formula & space group & theory & bulk modulus [GPa] \\
\hline
hexagonal Ti$_{2}$NbCu$_{6}$ & P6/mmm & PET-MAD-S 1.6 (machine-learned potential) & 132 \\